Computed values

HfO₂ (space group Pbca, #61)
functional: DFT (r2SCAN)
magnetization M: 0.00 μB/atom

Hf₂Ge (space group I4/mcm, #140)
functional: DFT (r2SCAN)
magnetization M: 0.00 μB/atom

Ga₂SiTe (space group I4̄2d, #122)
functional: r2SCAN+rVV10
magnetization M: 0.00 μB/atom

Sr₃HgSnS₄F₄ (space group C222₁, #20)
functional: DFT (r2SCAN)
magnetization M: 0.00 μB/atom

NaHfO(AsO₄) (space group Pna2₁, #33)
functional: DFT (r2SCAN)
magnetization M: 0.00 μB/atom

Al₄Nb₃O₁₄ (space group P1̄, #2)
functional: DFT (r2SCAN)
magnetization M: 0.00 μB/atom

K₂(NO₂)Br (space group Pbca, #61)
functional: r2SCAN+rVV10
magnetization M: 0.00 μB/atom

CsHfReN₄ (space group Pna2₁, #33)
functional: r2SCAN+rVV10
magnetization M: 0.00 μB/atom

TlNb3O8 (space group Cmcm)
functional: DFT (r2SCAN)
magnetization M: 0.00 μB/atom

HgAl₂Se₂ (space group P6̄m2, #187)
functional: r2SCAN+rVV10
magnetization M: 0.00 μB/atom

Cs₂ZnSe₂ (space group C2/m, #12)
functional: r2SCAN+rVV10
magnetization M: 0.00 μB/atom

ZnSe (space group P-3m1)
functional: DFT (r2SCAN)
magnetization M: 0.00 μB/atom

Cu2HgSnTe4 (space group Pna21)
functional: r2SCAN+rVV10
magnetization M: 0.00 μB/atom

CaCo₂Pt₁₀Sn₃ (space group P4/mmm, #123)
functional: DFT (r2SCAN)
magnetization M: 0.00 μB/atom

MoSn₂ (space group P6₂22, #180)
functional: DFT (r2SCAN)
magnetization M: 0.00 μB/atom

Co₄Mn₉O₂₆ (space group C2/c, #15)
functional: r2SCAN+U+rVV10
magnetization M: 0.69 μB/atom

Ga₂₄B₈N₃₁F (space group P1, #1)
functional: hybrid DFT (HSE06)
magnetization M: 0.00 μB/atom

VSbO5 (space group Pnma)
functional: r2SCAN+U
magnetization M: 0.00 μB/atom

Rb₂AsSe₂ (space group C2/m, #12)
functional: HSE06+D3
magnetization M: 0.00 μB/atom

WB₂ (space group R3̄m, #166)
functional: DFT (r2SCAN)
magnetization M: 0.00 μB/atom

Cs₃Ga₂BTe₂S₄ (space group C2/c, #15)
functional: r2SCAN+rVV10
magnetization M: 0.00 μB/atom

K₂Na₇Ti₃AlAs₈ (space group C2, #5)
functional: DFT-PBEsol
magnetization M: 0.00 μB/atom

Sr₂Ca₂Be₃(SO₄)F₁₂ (space group P4̄, #81)
functional: r2SCAN+rVV10
magnetization M: 0.00 μB/atom

Sc₂Te (space group P4/nmm, #129)
functional: DFT (r2SCAN)
remark: the magnetic order is undecided
magnetization M: 0.00 μB/atom